Computed values

Calculations on orthorhombic Ni₃Ag₃GaBi [Pmm2] (at a pressure of 2.5 GPa) with PET-OMat-S (machine-learned potential) yield an average volume per atom of 16.6 Å³ per atom.

Calculations on beta-CrPO₄ (-3% equibiaxial strain in (001)) with PBE0 (remark: not the ground state) yield a net spin moment of 0.50 μB/atom.